Computed values

[PBEsol] Mg2Si (space group Fm-3m): calculated energy gap between occupied and unoccupied states = 0.102 eV
[LDA] Sn2S3Se (space group No. 156), chlorine incorporated on the sulfur sublattice (Cl_S) (site 3 of 3), 1 out of 12: calculated energy gap between occupied and unoccupied states = 0.000 eV
[r²SCAN] Sb4Se3Te3 (space group No. 2): calculated energy gap between occupied and unoccupied states = 0.076 eV
[LDA] Ge9Si (space group No. 160), arsenic incorporated on the germanium sublattice (As_Ge) (site 4 of 9), 1 out of 36: calculated energy gap between occupied and unoccupied states = 0.000 eV
[revPBE+D3(BJ)] In4AlAs5 (space group No. 8), neutral missing arsenic atom (V_As) (site 1 of 5), simulation box of 30 atoms: calculated energy gap between occupied and unoccupied states = 0.000 eV
[LDA] Cd5HgSe2Te4 (space group P3m1), I substituting for Se (site 2 of 2), 1 in 6: calculated energy gap between occupied and unoccupied states = 0.000 eV
[PBEsol] Ge2Si (space group No. 12), neutral missing silicon atom (V_Si), +0.5% equibiaxial strain in (001) ∥ cubic {311}, supercell size: 36 atoms: calculated energy gap between occupied and unoccupied states = 0.000 eV
[AM05] Mn6TeSe5 (space group R32): calculated energy gap between occupied and unoccupied states = 0.000 eV
[mBJ] InGaAl2O6 (space group No. 8), neutral missing aluminum atom (V_Al) (6-fold site), simulation box of 30 atoms: calculated energy gap between occupied and unoccupied states = 1.867 eV
[rev-vdW-DF2] laitakarite (Bi4Se3) (space group R-3m), N substituting for Se (3-fold site), 1 in 12: calculated energy gap between occupied and unoccupied states = 0.000 eV
[PBEsol] rock-salt SnSe (space group Fm-3m), neutral Sn vacancy, 32-atom cell: calculated energy gap between occupied and unoccupied states = 0.000 eV
[WC] Ga4Al4P3As5 (space group No. 6), tin incorporated on the gallium sublattice (Sn_Ga) (site 4 of 4), 1 out of 8: calculated energy gap between occupied and unoccupied states = 0.000 eV
[PBE] SnGe3 (space group P63mc), neutral Ge vacancy (next to 4 Ge), 32-atom cell: calculated energy gap between occupied and unoccupied states = 0.000 eV
[LDA] MoSSe (space group No. 187), neutral missing molybdenum atom (V_Mo) (next to 6 S), simulation box of 24 atoms: calculated energy gap between occupied and unoccupied states = 0.000 eV
[optB88-vdW] nevskite (BiSe) (space group P-3m1), neutral Bi vacancy (site 2 of 3), 36-atom cell: calculated energy gap between occupied and unoccupied states = 0.000 eV
[vdW-DF-cx] Pb2SSe (space group No. 123), chlorine incorporated on the sulfur sublattice (Cl_S), 1 out of 8: calculated energy gap between occupied and unoccupied states = 0.000 eV